DFT results

trigonal Ba4Mo8N17 [P312, trigonal] | GGA-PBEsol | magnetic moment per atom: 0.00 Bohr magnetons per atom
rhombohedral Li8HfO6 [R-3, rhombohedral] | r²SCAN | magnetic moment per atom: 0.00 Bohr magnetons per atom
hexagonal InAlTe3 [P61, hexagonal] | r²SCAN | magnetic moment per atom: 0.00 Bohr magnetons per atom
cubic ordered Cs0.5Na0.5F [Fm-3m, cubic] | r2SCAN+rVV10 | magnetic moment per atom: 0.00 Bohr magnetons per atom